{"compound": "gaseous Mo(C4H6)(CO)4", "system": "name: (butadiene)tetracarbonylmolybdenum", "method": "binary-encounter-Bethe (BEB) theory on G0W0 levels//ωB97X-D3(BJ)", "remark": "not checked against measurements", "electron-impact ionization rate coefficient (Maxwellian electrons, kT = 2 eV) [m³/s]": 1.4e-15, "electron-impact ionization rate coefficient (Maxwellian electrons, kT = 3 eV) [m³/s]": 8e-15, "electron-impact ionization rate coefficient (Maxwellian electrons, kT = 5 eV) [m³/s]": 4.2e-14, "electron-impact ionization rate coefficient (Maxwellian electrons, kT = 10 eV) [m³/s]": 2e-13}
{"compound": "gaseous Ge(hmds)2", "system": "name: bis(bis(trimethylsilyl)amido)germanium", "method": "binary-encounter-Bethe (BEB) theory on Hartree-Fock orbitals with an ωB97M-V threshold", "remark": "not checked against measurements", "electron-impact ionization rate coefficient (Maxwellian electrons, kT = 2 eV) [m³/s]": 1.2e-15, "electron-impact ionization rate coefficient (Maxwellian electrons, kT = 3 eV) [m³/s]": 9.7e-15, "electron-impact ionization rate coefficient (Maxwellian electrons, kT = 5 eV) [m³/s]": 6.6e-14, "electron-impact ionization rate coefficient (Maxwellian electrons, kT = 10 eV) [m³/s]": 3.6e-13}